Calculations on the reaction HfCp(OMe)3 → C8H13HfO3* + H* (by C-H scission; HfCp(OMe)3 = (cyclopentadienyl)trimethoxohafnium) at a full inhibitor layer of (dimethylamino)trimethylsilane (bound by SiMe3(NMe2) → SiC5H14N* + ½ H2; 1.9 per nm²) on bare Ru(0001) (1.57 nm² cell, gas at 10 Pa) with transition-state theory on r2SCAN+rVV10 (remark: not checked against measurements; assumes that the H is carried off; the inhibitors move aside, over an unknown barrier; with estimated vibrations) yield a log₁₀ of the net reaction rate per surface site (s⁻¹) at 150 °C, side reactions ignored of -10.3, a log₁₀ of the net reaction rate per surface site (s⁻¹) at 250 °C, side reactions ignored of -9.5 and a log₁₀ of the net reaction rate per surface site (s⁻¹) at 350 °C, side reactions ignored of -8.9. Calculations on the fifth transition state in the aqueous cleavage of the Si-N bond of Si(NH2)2F-NHSiH3 (a cluster model of silicon nitride) by water (helped by H2PO4⁻) (3 further explicit waters, etchant at 1 mol/L, associative path; at this point: Si-O forms) with B3LYP-D4/C-PCM yield a Si–N_LG distance (LG: leaving group) of 1.732 Å, an absolute value of the imaginary frequency of 50 cm⁻¹, an interatomic distance r(Si-O) for the developing bond of 2.598 Å and an angle between the forming bond and the leaving-group bond of 176 °. Calculations on the gas-phase dissociative ionization e⁻ + CH3CHFCH3 → iPr⁺ + F + 2 e⁻ (parent molecule: 2-fluoropropane) with ωB97M-V//ωB97X-D3(BJ) yield a thermodynamic threshold energy at 0 K of 12.15 eV. Calculations on a pair of neutral Rh and Hf atoms in vacuum (CM-frame energies, classical scattering off the repulsive wall of the lowest electronic state found) with scalar-relativistic CCSD(T) (remark: not checked against measurements; less sure, as one determinant describes the pair poorly) yield a momentum transfer cross-section σ_mt at a collision energy of 100 eV of 4.65 Å², a momentum transfer cross-section σ_mt at a collision energy of 300 eV of 3.17 Å², a momentum transfer cross-section σ_mt at a collision energy of 1000 eV of 1.91 Å² and a momentum transfer cross-section σ_mt at a collision energy of 3000 eV of 1.08 Å². With r²SCAN, we obtain for an O atom (bonded to 3 Ga at 1.85 to 1.90 Å) (the lower in coupling of 2 such) in amorphous Ga2O3 (a-Ga2O3) (non-defective cell, melt-quench realization 1) (remark: such values missed their lab check; a learned potential made the glass) an electric quadrupole coupling constant C_Q of the O-17 nucleus of 5.14 MHz and an asymmetry η_Q of the quadrupole coupling tensor of 0.44. Calculations on the gas-phase reaction [Hf(OMe)4]2 → 2 Hf(OMe)4 with a collision-limit estimate on ωB97M(2)//PBE0-D3(BJ) (remark: not checked against measurements) yield a maximum possible log10 k∞ at 200 °C, k∞ in s⁻¹ of 1.7, a maximum possible log10 k∞ at 300 °C, k∞ in s⁻¹ of 4.5 and a maximum possible log10 k∞ at 400 °C, k∞ in s⁻¹ of 6.5. With HSE06 at r2SCAN's lattice, we obtain for a phosphorus atom occupying a hafnium lattice site in baddeleyite-type hafnium dioxide (charge +1, C1 symmetry, local vibrational mode: the 2nd highest of 4) (remark: its lab check passed, but had no case like this) a mode frequency (harmonic) of 1025 cm⁻¹. Calculations on the gas-phase abstraction Cu(acac)2 + CH3 → Cu(CH3C(O)CHC(CH2)O)(acac) + CH4 (acac: acetylacetonate) with ωB97M-V//ωB97X-D3(BJ) yield an Eckart-barrier tunneling enhancement factor at the highest saddle point at 100 °C of 7.4, an Eckart-barrier tunneling enhancement factor at the highest saddle point at 200 °C of 3.2, an Eckart-barrier tunneling enhancement factor at the highest saddle point at 300 °C of 2.2 and an Eckart-barrier tunneling enhancement factor at the highest saddle point at 400 °C of 1.8. With r2SCAN+rVV10, we obtain for the band of the antisymmetric deformation of CH3 bonded to C (mixed with the antisymmetric deformation of CH3 bonded to N; scissor of CH2 bonded to C and N; 7 modes per cell) at the reacting site after the step N-H* + Hf(NEtMe)4 → N-Hf(NEtMe)3* + HNEtMe on β-phase Si3N4 (0001) surface with areal densities of 6.0 NH2/nm² and 6.0 NH/nm² (cell area 1.5 nm²) (remark: such values missed their lab check in r2SCAN+rVV10; the product may have lower forms) a position of the band's lowest-lying mode in the harmonic approximation of 1466 cm⁻¹, a highest harmonic normal-mode frequency within the band of 1499 cm⁻¹, a harmonic frequency (E ⊥ surface) of 1488 cm⁻¹ and a harmonic frequency for in-plane polarization of 1479 cm⁻¹. Calculations on an O atom (bonded to 1 In and 2 Zn; 2.09 Å from the defect) at an O vacancy holding two H (charge 0; as two H on metals; the missing O was bonded to 1 In, 1 Ga and 2 Zn; nearest metals Ga at 1.9 Å, Zn at 2.1 Å, Zn at 3.1 Å, In at 3.3 Å and In at 3.4 Å) in amorphous InGaZnO4 cooled from the melt at 270 K/ps with r²SCAN (remark: such values missed their lab check; a learned potential made the glass; includes a lasting rearrangement of the glass) yield an electric quadrupole coupling constant C_Q of the O-17 nucleus of -4.75 MHz and an asymmetry η_Q of the quadrupole coupling tensor of 0.48. Calculations on the gas-phase DEA reaction MoF2Cl3 + e⁻ → MoF2Cl2⁻ + Cl with CCSD(T)//ωB97X-D3(BJ) (remark: not checked against measurements; a large triples correction) yield a thermodynamic threshold energy at 0 K of -0.37 eV. With r2SCAN-D4//ωB97X-D3(BJ), we obtain for the gas-phase ion-pair formation e⁻ + OsMe → Os⁺ + CH3⁻ + e⁻ (remark: not checked against measurements) a thermodynamic threshold energy at 0 K of 11.06 eV.